DFT results

| compound | space group | system | theory | theoretical smallest direct gap [eV] |
|---|---|---|---|---|
| Sn4Se3SC4N4F4 | No. 6 | under biaxial strain of -0.75% in the (001) plane | rev-vdW-DF2 | 2.777 |
| In6AsSb5 | Pmm2 | - | HSE06 | 0.169 |
| Ca2HfTiO6 | No. 87 | - | MN15-L | 3.965 |
| C14H16Cl2N2O6 | No. 2 | under biaxial strain of +2.4% in the (100) plane | DD-r²SCANH | 4.181 |